Co10NiPtAl4 in Imm2 | EAM (force field) | G_VRH 43.82 GPa | Hill-averaged Young's modulus 119.7 GPa | ω_max(Γ) of the simulation cell 336.0 cm⁻¹ | energy relative to the composition-weighted average of Co5NiAl2 and Co5PtAl2 in their Amm2 forms -0.789 meV per atom | Voigt-Reuss-Hill Poisson ratio ν_VRH 0.366 | polycrystalline P-wave velocity 5.106 km/s
Ti2NbAl3 in Cmmm | PET-OMat-S (machine-learned potential) | G_VRH 62.24 GPa | Hill-averaged Young's modulus 159.5 GPa | Voigt-Reuss-Hill Poisson ratio ν_VRH 0.281 | polycrystalline P-wave velocity 6.705 km/s | polycrystalline transverse sound velocity 3.698 km/s | elastic Debye temperature θD 483.0 K